Computed values

formula & space group & case & functional & result \\
\hline
AuIn2Pd2 & P3m1 & - & DFT (PBEsol) & average DOS within approximately ±0.2 eV of the Fermi level 0.391 states/eV per atom; shear modulus (VRH average) 27.23 GPa; Hill-averaged Young's modulus 76.11 GPa; second-order elastic constant C11 168.5 GPa; second-order elastic constant C12 111.6 GPa; second-order elastic constant C13 77.20 GPa \\
MgLuScIn & F-43m & on the lattice of MgLaScIn & WC & average DOS within approximately ±0.2 eV of the Fermi level 0.892 states/eV per atom; average band velocity magnitude at E_F 3.073 10⁵ m/s \\
AuPd4 & I4/mmm & - & DFT (r2SCAN) & average DOS within approximately ±0.2 eV of the Fermi level 1.206 states/eV per atom \\
Al3Ni2 & Immm & -1% (100) biaxial strain & DFT (LDA) & average DOS within approximately ±0.2 eV of the Fermi level 0.418 states/eV per atom \\
Ag5Au2 & C2/m & - & hybrid DFT (HSE06) & average DOS within approximately ±0.2 eV of the Fermi level 0.214 states/eV per atom \\
Ga2SiSnSr3 & Imm2 & shear strain of +2.25% between the [001] and [100] directions & vdW-DF3-opt2 & average DOS within approximately ±0.2 eV of the Fermi level 0.308 states/eV per atom; E_strain 1.227 meV atom⁻¹; τ 0.620 GPa \\
AgAuHfZn & F-43m & - & SCAN & average DOS within approximately ±0.2 eV of the Fermi level 0.326 states/eV per atom; average band velocity magnitude at E_F 6.608 10⁵ m/s \\
GaLi2Rh & P4/mmm & - & AM05 & average DOS within approximately ±0.2 eV of the Fermi level 0.374 states/eV per atom; average band velocity magnitude at E_F 5.695 10⁵ m/s \\